Simulation summary

Within r2SCAN meta-GGA, Y4Ga2Si5 in P2/m is found to have a lightness (L*) of 79, a CIE 1976 a* coordinate of 0.00, a colour coordinate b* of 3 and a CIELAB chroma of 3.